formula	symmetry	theory	remark	result
Ni₇Zn	No. 225	DFT (r2SCAN)	-	mean atomic volume 10.7 Å^3/atom
AlCuZn₂	No. 194	hybrid DFT (HSE06)	doubtful: it includes the strain energy of another functional's geometry	E_f 0.07 eV atom⁻¹
Mg2Ge3S3Se2	R-3m	DFT (PBEsol)	doubtful	electron band mass 0.21 m₀
CsRbNa₂ZrTiO₆	No. 38	r2SCAN+D3(BJ)	doubtful: it includes the strain energy of another functional's geometry	CsRbNa₂Ti₂O₆–CsRbNa₂Zr₂O₆ mixing energy (Amm2 endmembers as reference) 7.497 meV atom⁻¹
KTaF6	P42/mcm	DFT (PBEsol)	-	computed bandgap 6.50 eV
Ti2Al	I4/mmm	HISS+SOC	-	computed bandgap 0.00 eV
Heusler FeCo2Sn	Fm-3m	DFT (PBEsol)	-	mean atomic volume 12.9 Å^3/atom
InGa₃SbAs₃	No. 38	DFT (PBEsol)	-	mean atomic volume 25.4 Å^3/atom